Calculated properties

PBEsol gives the (11-20) facet of rhombohedral Nb2CN (R-3m, #166) (7.9-Å-thick slab) a density of states within about 0.2 eV of the Fermi level of 0.396 states/eV per atom.
vdW-DF predicts that a 2D slab of monoclinic ordered W0.5Mo0.5SSe (Pm, #6) (1L) (remark: doubtful) has an ionization potential of 6.01 eV.
SevenNet-0 (machine-learned potential) predicts that B at the Si position (site 2 of 2) in coesite (SiO2) (1 of 8 replaced) has a substitution energy of 4.00 eV.
SevenNet-l3i5 (machine-learned potential) gives the (010) facet of orthorhombic Zr2HfCN2 (Imm2, #44) (6.9-Å-thick slab) a surface energy of 1.47 J/m².
PBE gives Ni4GeSi3 (Pm) a lattice constant a of 5.246 Å, a lattice constant b of 3.378 Å, a lattice constant c of 5.688 Å, a density of 6.452 g/cm³, a mean distance to the nearest neighbour of 2.303 Å and a β of the conventional cell of 90.05 °.
PBEsol gives trigonal WTiCN (P3m1, #156) (remark: doubtful: it includes the strain energy of another functional's geometry) a formation energy of -0.78 eV per atom.
PBE gives rhombohedral Pd4Y3 (R-3, #148) a density of states within about 0.4 eV of the Fermi level of 0.523 states/eV per atom.
WC predicts that Cl at the Se position in a sheet of MoSSe (25% Cl substitution) (remark: doubtful) has a net spin moment of the cell of 0.280 μB and a largest spin moment on one atom of 0.075 μB.
MS2 gives hexagonal NaK2Sb (P6_3mc, #186) (remark: doubtful: the cell and its end members may not have kept one structure) an energy of mixing from Na3Sb and K3Sb in the P63/mmc structure of 42.01 meV/atom.
r2SCAN gives the (10-10) facet of w-BN (P6_3mc, #186) (6.6-Å-thick slab) a mean distance to the nearest neighbour of 1.419 Å, a distance between the film's outermost nuclei of 6.904 Å and a shortest distance between two atoms of 1.419 Å.
r2SCAN gives a 2D slab of ordered GeTe0.5Se0.5 an electron affinity of 3.34 eV.
LDA predicts that a 2D slab of GaSe has a calculated widest gap near the Fermi level of 1.808 eV and a calculated gap between filled and empty levels of 1.808 eV.
PBEsol gives FeCoAs2 (Pmn21) a calculated band gap of 0.00 eV.
HSE06@PBE gives CsRbSiBrI5 (Imm2) a calculated smallest direct gap of 0.869 eV.
PBEsol predicts that the (110) surface of W2MoSi6 (C2/m) (8.5 Å film) has a density of states within about 0.2 eV of the Fermi level of 0.383 states/eV per atom.
r2SCAN predicts that the (11-20) surface of wurtzite HgSe (P63mc) (4.4 Å film) has an ionization potential of 5.67 eV. Measurements on HgSe (F-43m) find an ionisation energy of 5.8 eV (photoelectric threshold).
PBEsol gives GeSi3O8 (C2) a lattice constant a of 7.115 Å, a lattice constant b of 7.110 Å and a lattice constant c of 7.011 Å.
PBE predicts that B2 AlNi (Pm-3m, #221) has a formation energy of -0.65 eV per atom. As measured, it has a formation enthalpy of -28.3 kcal/mol (CsCl type, 298 K).
PBEsol gives eta-MgZn2 (P63/mmc) a lattice constant a of 5.140 Å and a lattice constant c of 8.325 Å. In the lab, it shows a = 5.17, c = 8.51 Å (C14).
PBEsol predicts that the (100) facet of orthorhombic PtHfSi2 (Pmn2_1, #31) (4.1-Å-thick slab) has a density of states within about 0.2 eV of the Fermi level of 0.436 states/eV per atom.
optB88-vdW predicts that a (110)-oriented film of TaTe4 (with a thickness of about 9 Å) has a work function of 4.09 eV.
r2SCAN predicts that In4GaAlN6 (Cm) has a lattice constant a of 5.908 Å, a lattice constant b of 10.25 Å, a lattice constant c of 5.484 Å, a density of 6.397 g/cm³, a mean distance to the nearest neighbour of 1.998 Å and a β of the conventional cell of 90.05 °.
LDA gives Pb4S2TeSe (Fmm2) (remark: doubtful: it includes the strain energy of another functional's geometry) an energy of mixing from Pb2STe and Pb2SSe in the Pmm2 structure of 8.426 meV/atom.
PBE predicts that the (11-20) surface of BaHfCCl (R3m) (5.4 Å film) has a work function of 1.96 eV.
PBE gives a (111)-oriented film of Ag2O (approximately 11 Å thick, with Se on the outermost O sites) an ionization potential of 5.04 eV.
PBE gives hexagonal Al4P2S3 (P-6m2, #187) a bulk modulus of 80 GPa.
LDA predicts that the (11-20) facet of WC-type NbN (P-6m2, #187) (5.9-Å-thick slab) has a density of states within about 0.2 eV of the Fermi level of 0.652 states/eV per atom.
PET-OMAD-S (machine-learned potential) predicts that In2AlNSb2 (I-4m2) has a volume of 25.2 Å³ per atom.
PBEsol predicts that the (11-20) facet of rhombohedral PtFe (R-3m, #166) (6.7-Å-thick slab) has a mean distance to the nearest neighbour of 2.565 Å, a distance between the film's outermost nuclei of 5.269 Å and a shortest distance between two atoms of 2.498 Å.
rev-vdW-DF2 predicts that a sheet of W2SeTe3 (C2/m) (2 layers) has a hole mass (harmonic mean over directions) of 0.438 m_e.
PBE predicts that a (11-20)-oriented film of ordered AlP0.25As0.5Sb0.25 (thickness ≈ 8 Å, indices referred to the ordered cell, N substituted for the outermost Sb) has a mean distance to the nearest neighbour of 2.303 Å, a height between the outermost atoms of 6.506 Å and a distance from a replaced site to the nearest atom of the rest of the film of 1.849 Å.
PBE predicts that the (111) surface of YPb3 (Pm-3m) (14.1 Å film) has a mean distance to the nearest neighbour of 3.285 Å, a distance between the film's outermost nuclei of 11.45 Å and a shortest distance between two atoms of 3.215 Å.